DFT results

Compound	Symmetry	System	Theory	Result
ordered W0.25Mo0.75S0.75Se1.25	P3m1, trigonal	(0001) in-plane biaxial strain of -3.6%, no out-of-plane cell relaxation	PBE+D3(BJ)	total energy per atom referenced to zero strain 42.30 meV atom⁻¹; mean in-plane stress (negative in compression) -10.56 GPa
In8SeS4Te3	Cmm2	+0.75% uniaxial strain along [001]	DFT-PBEsol	total energy per atom referenced to zero strain 0.137 meV atom⁻¹; axial stress under uniaxial loading (tensile positive) 0.240 GPa
ordered TiGe0.5Si1.5	C222, orthorhombic	+1.2% [001] uniaxial strain	MACE-MPA-0 (machine-learned potential)	total energy per atom referenced to zero strain 1.580 meV atom⁻¹; axial stress under uniaxial loading (tensile positive) 2.909 GPa
CsH2PO4	P21/m, monoclinic	+0.75% (001) biaxial strain	PET-MAD-S 1.6 (machine-learned potential)	total energy per atom referenced to zero strain 0.300 meV atom⁻¹; mean in-plane stress (negative in compression) 0.435 GPa
WMoCo6	P-6m2	+0.8% biaxial strain in the (11-20) plane	PET-OMat-S (machine-learned potential)	total energy per atom referenced to zero strain 2.075 meV atom⁻¹; mean in-plane stress (negative in compression) 3.601 GPa
Mo3ReS5Se3	Cm, monoclinic	+2.4% (100) biaxial strain	PBE+D3(BJ)	total energy per atom referenced to zero strain 12.82 meV atom⁻¹; mean in-plane stress (negative in compression) 4.545 GPa
MoCo9	P-6m2	+0.8% biaxial strain in the (0001) plane	EAM (force field)	total energy per atom referenced to zero strain 1.402 meV atom⁻¹; mean in-plane stress (negative in compression) 2.344 GPa
Ti3MoN2 (titanium molybdenum nitride)	Imm2, orthorhombic	-1% (100) biaxial strain	DFT-r2SCAN	total energy per atom referenced to zero strain 1.564 meV atom⁻¹; mean in-plane stress (negative in compression) -2.133 GPa